Computed values

Sr2BiAs2 (P4/mbm) by r2SCAN+rVV10 → computed E_gap 0.00 eV
Mn2Pd5Pt5 (C2/m) by r2SCAN meta-GGA → net spin moment 0.00 Bohr magnetons per atom
K3SrIn3I8 (R-3m) by r2SCAN+rVV10 → I 5p-band center vs. VBM (occupied states) -1.83 eV
Sr3Pt2Sn7 (Cmmm) by r2SCAN meta-GGA → real part of the relative permittivity at 633 nm -5.8, imaginary part of the dielectric function at 633 nm 16
Ba4MgPu3O12 (C2/m) by r2SCAN+U → computed E_gap 1.24 eV
Ba6P2I3Cl (C2/m) by r2SCAN+rVV10 → worst-axis ρ_0λ 39.8 ×10⁻¹⁶ Ω m²
K3Pr2ErTe6 (C2/m) by HSE06 hybrid DFT (remark: 4f levels left out) → computed E_gap 1.89 eV
Sr4AgGa3 (Pmm2) by r2SCAN meta-GGA → Drude plasma frequency 2.77 eV, root-mean-square Fermi velocity 3.30 ×10⁵ m/s, ρλ 22.7 ×10⁻¹⁶ Ω m², plasma frequency along the direction where it is lowest 1.46 eV, ω_p,max 3.36 eV, resistivity × MFP along the best axis 15.7 ×10⁻¹⁶ Ω m²